DFT results

According to DFT-r2SCAN, mode I cleavage on (100) in cubic boron monophosphide (BP) [F-43m] (interlayer spacing 1.13 Å at the cut, P termination on one face and B on the other) (remark: on a k-mesh that may miss the band edges) has a calculated band gap (at a rigid opening of 0.15 Å) of 1.24 eV, a calculated band gap (at a rigid opening of 0.3 Å) of 0.88 eV, a calculated band gap (at a rigid opening of 0.45 Å) of 0.38 eV, a calculated band gap (at a rigid opening of 0.6 Å) of 0.00 eV, a calculated band gap (at a rigid opening of 0.8 Å) of 0.00 eV and a calculated band gap (at a rigid opening of 1.05 Å) of 0.00 eV.
According to DFT-r2SCAN, cleavage fracture on a (10-10) plane decorated with C_Al substitutional defects in hexagonal aluminium nitride (AlN) [P6<sub>3</sub>mc] (wurtzite (B4), planar density of C: 1.62 at./nm² (1 per 4 planar primitive cells), electrically neutral cell, cut through the 1.79 Å interlayer gap, termination: Al and N on both sides, C in the crystal, pre-cleavage) (remark: on a k-mesh that may miss the band edges) has a calculated band gap (with any defect levels) of 1.92 eV.
According to HSE06 on r2SCAN geometries, InN [P63mc] (wurtzite structure, in shear on (10-10) along [-12-10], other stresses relaxed) (remark: on a coarse k-mesh that may miss the band edges) has a band gap (at r2SCAN's highest stress) of 0.29 eV.
According to DFT-r2SCAN, SiC [F-43m] (in shear on (001) along [100], other stresses relaxed) (remark: on a k-mesh that may miss the band edges; past the peak, where the crystal may have given way) has a calculated band gap (at 36.8% shear strain) of 0.00 eV.